Computed values

Formula  System  Theory  Remark  log10 of the net rate per site in s⁻¹ at 150 °C, ignoring competing reactions  log10 of the net rate per site in s⁻¹ at 250 °C, ignoring competing reactions  log10 of the net rate per site in s⁻¹ at 350 °C, ignoring competing reactions
amorphous SiO2 with 4.1×10¹⁴ OH/cm²  reaction O-[C5H13O2Si]* + Mo(NtBu)2(NMe2)2 → O-Mo(NtBu)2(NMe2)* + [C5H13O2Si]NMe2 (Mo(NtBu)2(NMe2)2 = bis(tert-butylimido)bis(dimethylamido)molybdenum) at a full inhibitor layer of trimethoxy(propyl)silane (bound by Si(nPr)(OMe)3 + H* → SiC5H13O2* + CH4O; 2.8 per nm²), supercell area 1.45 nm², p_gas = 10 Pa  transition-state theory on HSE06-D3(BJ)//r²SCAN+rVV10  not checked against measurements; from a constrained structure, not a true saddle; one patch of a glass that a learned potential made; the final products' energy is unknown; the slab has a lower form; with estimated vibrations  -60.5  -50.5  -43.7